Computed values

| Formula | Space group | System | Functional | Result |
|---|---|---|---|---|
| SrMgPt | Pnma | - | r²SCAN | principal component of the electric field gradient at the platinum site -13.7 ×10²¹ V/m²; electric field gradient asymmetry η at the platinum nucleus 0.69 |
| VNi5Pd2 | Pbam | - | r²SCAN + spin-orbit coupling | orbital moment μ_L of Pd for b-axis magnetisation 0.011 Bohr magnetons; orbital magnetic moment of vanadium with spins along the a axis -0.004 Bohr magnetons; orbital magnetic moment of palladium with spins along the a axis 0.010 Bohr magnetons |
| CuC4N2H4Cl2 | C2/m, no. 12 | at 300 K | r²SCAN+rVV10 | phonon thermal conductivity of the isotopically pure crystal 2.4 W/m·K; heat-capacity-weighted mean anharmonic linewidth relative to frequency (%) 2.5 |
| Ba2GeO4 | P2_1/c, no. 14 | lanthanum dopant on a barium site, site 4e at 0.04 -0.0 0.3, in the growth that favours it most | r²SCAN with HSE06 band edges | midgap formation energy -0.34 eV |